DFT results

Crystal  Space group  Case  Method  Remark  Result  lab value
RuCoNiAl6  #156  -  GGA-PBE  -  density of states within about 0.2 eV of the Fermi energy 0.524 states/eV per atom  -
ZrAg  #123  -  GGA-PBEsol  -  compression modulus 115 GPa  -
Li2AuAgZn2  #187  -  GGA-PBE  -  lattice parameter a 4.551 Å; c 5.409 Å; calculated density 7.694 g/cm3; mean NN distance 2.635 Å  -
InGaS2  P3m1  on the lattice of InGaSe2  r²SCAN+D3(BJ)  -  computed lowest direct bandgap 0.999 eV  -
cubic perovskite strontium titanate  -  -3% uniaxial deformation along [111]  GGA-PBE  -  hole effective mass (harmonic mean over directions) 1.186 m0; E_strained − E_unstrained 9.933 meV atom⁻¹; uniaxial stress (+ tensile, − compressive) -8.547 GPa  -
rock-salt tin monophosphide  -  +4.5% strain along the [001] axis, no transverse cell relaxation  GGA-PBEsol  -  frequency of the lowest Γ-point optical mode (negative values denote imaginary frequencies) -99.81 1/cm  -
RbBiS2  #166  -  SCAN  doubtful  hole effective mass (harmonic mean over directions) 0.897 m0  -
Zn7S4Se3  #160  R3m atomic arrangement with 43% mixed pairs  GGA-PBE  -  mean atomic volume 21 A^3/atom  -
zinc-blende gallium bismuthide  -  -  DFT-LDA  without LO-TO splitting  highest Γ-point phonon frequency 188 1/cm  -
silicon-XII  -  -1% isotropic strain within the (0001) plane  GGA-PBEsol  -  frequency of the lowest Γ-point optical mode (negative values denote imaginary frequencies) 113.5 1/cm  -
Sr2OI2  #72  -  GGA-PBE  -  distance from strontium to the furthest atom in its first coordination sphere 2.396 Å  -
TiGe2TaO6  #123  lattice parameters set to AlGe2TaO6 values  GGA-PBEsol  -  mean NN distance 2.022 Å; Ti-site bond length averaged over the 6 nearest neighbours 1.912 Å  -
ordered In0.5Ga0.5As  #156  -  HSE  -  computed lowest direct bandgap 0.285 eV  In0.5Ga0.5As (alloy, F-43m): band gap = 0.72 eV (polycrystal, 300 K, direct, n = 5e16 to 2.5e18 cm-3, photoconductivity)
zinc gallium selenide  -  two-dimensional crystal  GGA-PBEsol  -  computed energy band gap 0.5 eV  -
willemite-II silicon nitride  -  -0.5% isotropic strain within the (111) plane  HSE06@PBE  -  computed energy band gap 5.5 eV  unstrained Si3N4 (amorphous): band gap = 5.0 eV (stoichiometric)
TiHfCN  P4/mmm  -2.4% biaxial strain in the (100) plane  SevenNet-l3i5 (machine-learned potential)  -  mean atomic volume 11 A^3/atom  -